crystal	system	theory	remark	quadrupole coupling C_Q of ⁷¹Ga [MHz]
a-InGaZnO4 (low density, 5.53 g/cc)	Ga atom (bonded to 5 O; 2.65 Å from the defect) at interstitial H (charge -1; as a hydroxyl; nearest metals In at 2.5 Å, Ga at 2.6 Å, In at 2.8 Å, In at 2.8 Å and Zn at 2.9 Å)	LAK on r2SCAN geometries	such values missed their lab check; a learned potential made the glass; it may ionize in a larger cell; metals trap two of the electrons, and in HSE06 such forms are almost never as stable as charge +1; the sign means little, as η is near 1	12.9